First-principles data

Formula & Space group & System & Theory & Remark & Result & experiment \\
\hline
Ca4SrO5 & I4/m, no. 87 & - & r²SCAN & - & density 3.76 g/cm³; energy above competing phases 24 meV/atom; cohesive energy 5.58 eV/atom & - \\
Y5Se2S5 & C2/m & - & GGA-PBEsol & - & density 4.63 g/cm³; energy above competing phases 17 meV/atom; states at Fermi level 0.12 per eV per atom & - \\
Na2KSb(111) surface & Fm-3m, no. 225 & - & r²SCAN+rVV10 & - & surface energy 0.40 J/m2 & - \\
RbLiO2 & C2/m & - & r²SCAN & - & bulk modulus 44 GPa & - \\
Li2GdSiN3 & C2/m & - & r²SCAN+rVV10 & - & largest atomic moment 6.85 μB; magnetisation 0.00 T; lead of parallel spins over the best other order -1 meV per magnetic atom & - \\
VMo2B4 & Immm & - & r²SCAN & - & calculated band gap 0.00 eV & - \\
MgPtB2O6 & R-3, no. 148 & neutral O-site vacancy (V_{O}) & r²SCAN & - & change of the net moment by a vacancy 0.00 μB & - \\
Bi4Pb2InNi2(012) surface & Pmn21, no. 31 & without spin polarization & r²SCAN & - & surface energy 0.20 J/m2 & - \\
α-GaPO4 & P3121 & - & HSEsol & - & formation energy -2.32 eV/atom & formation enthalpy -1413 kJ/mol (trigonal) \\
VAl3O6 & P21/m, no. 11 & - & r²SCAN+U & - & shear modulus 90 GPa; Young's modulus 235 GPa & - \\
ZnNiAs(211) surface & P4/nmm, no. 129 & without spin polarization & r²SCAN & - & work function 4.72 eV & - \\
HfThCu7Ba16Te7O48 & P4/mmm, no. 123 & - & r²SCAN+U & the magnetic order is undecided & magnetisation 0.01 T; lead of parallel spins over the best other order -11.7 meV per magnetic atom & - \\
Ho14Si4As13 & P-3m1, no. 164 & - & r²SCAN & - & shear modulus 58 GPa; Young's modulus 141 GPa & - \\
Ta4Nb2RhSe2 & I4/mmm & - & rev-vdW-DF2 & - & volume 18.2 Å³/atom & - \\
Y2Ca6O9 & P-3m1, no. 164 & - & r²SCAN & - & formation energy -3.37 eV/atom & - \\
Ni4ZnO8 & R-3m, no. 166 & - & HSE & - & formation energy -0.96 eV/atom & - \\
CuOsO4 & Cmmm & - & r²SCAN & - & shear modulus 64 GPa; Young's modulus 173 GPa & - \\
Sn2AlBiO8 & Immm, no. 71 & - & r²SCAN & - & volume 11.7 Å³/atom & - \\
Al17P18H3 & Cm, no. 8 & - & HSE & - & calculated band gap 2.23 eV & - \\
Nb3Al2C2 & I4/mmm & - & r²SCAN & - & bulk modulus 190 GPa & - \\
Al11Rb3O18 & C2/m, no. 12 & - & HSE & - & calculated band gap 4.90 eV & - \\
BaCHF2 & P-3 & - & r²SCAN+rVV10 & - & volume 14.3 Å³/atom & - \\
SnIn2CdP4 & I-4, no. 82 & - & r²SCAN+rVV10 & - & volume 25.3 Å³/atom & - \\
Tl4SiCS6 & P-1, no. 2 & - & r²SCAN+rVV10 & - & formation energy -0.40 eV/atom & - \\
hexagonal close-packed xenon(20-21) surface & - & - & r²SCAN+rVV10 & - & surface energy 0.07 J/m2 & - \\
HgLa2O2Te2(001) surface & P42/nmc, no. 137 & - & r²SCAN & may be polar & surface energy 0.97 J/m2 & - \\
CsMg6Ti11Cd3ZnB30 & P31m & - & GGA-PBEsol & - & calculated band gap 0.00 eV & - \\
GdZn7Ni11AlO32 & Cm & - & r²SCAN+U & - & bulk modulus 168 GPa & - \\
SrSi4O9(11-21) surface & P321, no. 150 & - & r²SCAN & - & surface energy 1.11 J/m2 & - \\
Bi2NiO4 & P4/ncc & - & HSE & - & calculated least direct gap 2.61 eV & - \\
MgAg2GeS4 & I-42m, no. 121 & - & r²SCAN & - & magnetic moment 0.00 μB/atom & - \\
GaLaAs2 & Pnma, no. 62 & - & HSE & - & calculated least direct gap 0.67 eV; calculated band gap with spin-orbit coupling 0.51 eV; density 5.98 g/cm³; energy above competing phases 166 meV/atom & - \\